At the r²SCAN level, Bi2CdO6 (P-31m) shows a net magnetic moment of 0.00 μB per atom.

According to PBEsol, Si: silicon with 3 B added and 1 Si removed, in charge state −1, structure 24051c has an energy from the start of 0.51 eV.

According to HSE06, CsCeO2F (P4/mmm) has a computed least direct gap of 3.59 eV.

According to r²SCAN, PaUAs4 (P21/m) has a density of 9.46 g/cm³, an energy above competing phases of 62 meV/atom, a cohesive energy of 4.80 eV/atom and a states at Fermi level of 0.37 per eV per atom.

At the r²SCAN level, CsYS2 (R-3m) shows a volume of 29.2 Å³ per atom.

According to r2SCAN+rVV10, the (10-2) surface plane of CeP2 (cerium diphosphide) (P2_1/c) has a work function of 4.08 eV.

According to r2SCAN+rVV10, Ti3Pt2Pb2 (I4/mmm) (without spin polarization) has a formation energy of -0.45 eV per atom.

At the r²SCAN level, Ca2MgTeO6 (R-3) shows a density of 4.65 g/cm³, an energy above competing phases of 21 meV/atom and a cohesive energy of 5.05 eV/atom.

At the r2SCAN+rVV10 level, chalcopyrite silver aluminum ditelluride shows a density of 5.35 g/cm³, an energy above competing phases of -32 meV/atom and a cohesive energy of 3.38 eV/atom.

At the r²SCAN level, DyZrGa6 (Fm-3m) shows a density of 7.77 g/cm³, an energy above competing phases of 32 meV/atom and a states at Fermi level of 0.22 per eV per atom.

At the r2SCAN+rVV10 level, Hf2ReAl (331) (Fm-3m) shows a surface energy of 2.42 J/m².

At the r²SCAN level, Li3VO4 (trilithium vanadate) (Pmn2_1) shows a formation energy of -2.56 eV per atom.

According to r²SCAN, AgS (Fm-3m) has a volume of 18.1 Å³ per atom.

According to the study of a defect (r2SCAN, against HSE06's band edges), interstitial H in Y2HfS5 (Pnma) has a formation energy of interstitial H⁺ at the valence-band top of 0.26 eV and a defect's formation energy in mid-gap, under the growth that favours it of 1.29 eV.

According to r²SCAN, Nb3F7 (P-6) has a formation energy of -2.66 eV per atom.

According to PBE, V9Pt (P4/m) has a volume of 13.6 Å³ per atom.

According to r2SCAN+rVV10, CsSnCl3 (cesium trichlorostannate) (Pnma) has a density of 3.81 g/cm³ and a cohesive energy of 3.35 eV/atom. In the lab, CsSnCl3 (monoclinic, P21/c) shows a density of 3.46 g/cm³ (single crystal, X-ray density).

At the optB86b-vdW level, Pm2SnI2 (R-3m) shows a density of 6.05 g/cm³, an energy above competing phases of -21 meV/atom and a states at Fermi level of 0.23 per eV per atom.

At the an estimate of Eu²⁺'s light (r2SCAN+U ΔSCF and a learned potential's force constants) level, BaCaSiS4 (Pnma) shows an estimated Stokes shift of Eu²⁺ of 0.43 eV and an estimated width of Eu²⁺'s emission band at 300 K of 256 meV.

At the r²SCAN level, NbAsSeS (0001) (R-3m) shows a work function of 5.88 eV.

According to r²SCAN, interstitial H in BaAcAl6 (Pmma) has a binding energy of one added H atom of 0.54 eV, a volume that one added H atom takes up of -0.8 Å³ and a change of the cell's net moment with one H atom added of 0.00 μB.

At the r²SCAN level, ZrGa2 (010) (Cmcm) shows a work function of 3.96 eV.

At the r2SCAN+rVV10 level, Sc2MgPo2Te2 (R-3m) shows a formation energy of -1.09 eV per atom.

According to r2SCAN+rVV10, LiCrS2 (P-3m1) has a net magnetic moment of 0.00 μB per atom.

According to r²SCAN, Sr3Zr2O7 (110) (I4/mmm) has a surface energy of 1.03 J/m².

According to r²SCAN, KCa2PdH5 (I4/mcm) has a net magnetic moment of 0.00 μB per atom.

According to r²SCAN, Pt2AgSn2 (P-3m1) has a net magnetic moment of 0.00 μB per atom.

According to r2SCAN+rVV10, PtPbBi (P2_13) has a volume of 25.5 Å³ per atom.

At the r²SCAN level, Zn3(BO3)2 (trizinc diborate) (Pnnm) shows a formation energy of -2.04 eV per atom.

At the PBEsol level, α-Al2O3 + 1 C + 1 N + 1 H − 1 Al (q = −1, structure 385455) shows an energy from the start of -7.34 eV.

At the r²SCAN level, CsAu2Sn (Cmcm) shows a formation energy of -0.26 eV per atom.

According to PBEsol, the 3C-SiC(111) C face with a mixed CN/As (2:1) termination at a strain of −3% has a grafting energy of 0.442 eV per site.